First-principles data

low-density amorphous InGaZnO4 (4.75 g/cm³), O atom (bonded to 1 In and 2 Ga; 3.22 Å from the defect) at an O vacancy (charge +2; the missing O was bonded to 2 In and 1 Ga; nearest metals In at 1.9 Å, In at 2.5 Å, Ga at 2.7 Å, Ga at 3.4 Å and In at 3.8 Å)
functional: r²SCAN
remark: such values missed their lab check; a learned potential made the glass
¹⁷O quadrupole coupling C_Q (eQV_zz/h): 5.33 MHz
quadrupolar asymmetry parameter ηQ: 0.53